tetragonal Sr3Mg2Cd2La (I4mm) by r²SCAN → calculated density 4.167 g/cm3, avg. NN distance rNN 3.482 Å, length of lattice vector a 5.754 Å, c-axis lattice parameter 32.51 Å, mean nearest-neighbour (NN) distance of magnesium for a coordination number of 8 3.523 Å, mean nearest-neighbour (NN) distance of cadmium for a coordination number of 8 3.524 Å
monoclinic PtTa2Te6 (C2/m) by r2SCAN+rVV10 → calculated density 8.885 g/cm3, avg. NN distance rNN 2.711 Å, length of lattice vector a 13.71 Å, lattice constant b 3.592 Å, c-axis lattice parameter 11.28 Å, lattice angle β of the conventional cell 117.1 degrees